Computed values

When the tin bismuth antimonide Sn₄BiSb₂ (space group R3̄m) is calculated with r2SCAN+rVV10, the C11 is 86.9 GPa, the C12 is 25.9 GPa, the C13 is 34.4 GPa, the C33 is 70.4 GPa, the C44 is 37.7 GPa and the C14 is 14.1 GPa.